Simulation summary

CdHg4S5 (Imm2), (100) surface, 8.3 Å film | Stillinger-Weber (force field) | surface energy: 0.71 J/m²
t-Te, (10-11) slab, 15.8-Å-thick slab | rSCAN (remark: doubtful: it includes the strain energy of another functional's geometry) | surface energy: 0.31 J/m²
rhombohedral Bi (R-3m), (10-11) surface, 7.6 Å film | r²SCAN (remark: doubtful: it includes the strain energy of another functional's geometry) | surface energy: 0.29 J/m² [expt.: Bi (phase not stated): mean surface energy = 0.5 J/m² (513 K)]
AuAgIn (F-43m, No. 216), (110) slab, 4.5-Å-thick slab | PET-OMat-S (machine-learned potential) | surface energy: 0.57 J/m²
rock-salt SrS (Fm-3m), (110) surface, 16.9 Å film | SevenNet-0 (machine-learned potential) | surface energy: 0.77 J/m²
TiFe (Pm-3m, No. 221), (110) slab, 8.2-Å-thick slab | r²SCAN | surface energy: 2.95 J/m²
hcp Al (P63/mmc, No. 194), (10-10) slab, 12.3-Å-thick slab | WC (remark: doubtful: it includes the strain energy of another functional's geometry) | surface energy: 0.94 J/m² [expt.: Al (Fm-3m): mean surface energy = 1.08 J/m² (solid at melting point)]
Hf3Sb2S3 (P-62m, No. 189), (10-10) slab, 18.7-Å-thick slab | PET-MAD-S 1.6 (machine-learned potential) | surface energy: 1.26 J/m²
alpha-cristobalite GeO2 (P41212, No. 92), (100) slab, 5.0-Å-thick slab | GGA-PBE | surface energy: 0.45 J/m²
In3P2As (I-4m2, No. 119), (100) slab, 6.4-Å-thick slab | GGA-PBE | surface energy: 0.57 J/m²
Zr2Ga (I4/mcm, No. 140), (100) slab, 9.9-Å-thick slab | r²SCAN (remark: doubtful: it includes the strain energy of another functional's geometry) | surface energy: 2.21 J/m²
GaAl2P2As (Imm2, No. 44), (010) slab, 9.8-Å-thick slab | GGA-PBEsol | surface energy: 0.90 J/m²
BaNiS2 (P4/nmm, No. 129), (100) slab, 8.7-Å-thick slab | SevenNet-l3i5 (machine-learned potential) | surface energy: 0.42 J/m²
CuPt-ordered In0.5Ga0.5P, (11-20) slab, 6.0-Å-thick slab | GGA-PBEsol | surface energy: 0.76 J/m²
ZrTiN2 (P4/mmm), (110) surface, 6.6 Å film | GGA-PBEsol | surface energy: 1.47 J/m²
full-Heusler NbFe2Al, (110) slab, 6.3-Å-thick slab | GGA-PBEsol (remark: doubtful: it includes the strain energy of another functional's geometry) | surface energy: 2.90 J/m²
ScAu2In (Fm-3m, No. 225), (110) slab, 7.1-Å-thick slab | GGA-PBEsol | surface energy: 1.11 J/m²
In3As2Sb (I-4m2, No. 119), (100) slab, 6.6-Å-thick slab | GGA-PBEsol | surface energy: 0.53 J/m²
HfSn (P213, No. 198), (001) slab, 8.4-Å-thick slab | PET-MAD-S 1.6 (machine-learned potential) | surface energy: 1.42 J/m²
WC-type NbN, (11-20) slab, 4.4-Å-thick slab | GGA-PBEsol | surface energy: 3.25 J/m²
NiCu2 (C2/m, No. 12), (100) slab, 7.6-Å-thick slab | SevenNet-l3i5 (machine-learned potential) | surface energy: 1.94 J/m²
Ag2In (R-3m, No. 166), (11-20) slab, 7.8-Å-thick slab | PW91 (remark: doubtful: it includes the strain energy of another functional's geometry) | surface energy: 0.48 J/m²
SrAg2 (Imma, No. 74), (110) slab, 6.2-Å-thick slab | PET-OMat-S (machine-learned potential) | surface energy: 0.63 J/m²
HfNbO4 (Pmmn, No. 59), (010) slab, 5.4-Å-thick slab | LDA (remark: doubtful: it includes the strain energy of another functional's geometry) | surface energy: 1.63 J/m²